Calculated properties

Sr2Pt6SiP in No. 166 by r2SCAN meta-GGA → electric field gradient V_zz at P 0.86 ×10²¹ V/m², asymmetry parameter η of the P EFG tensor 0.00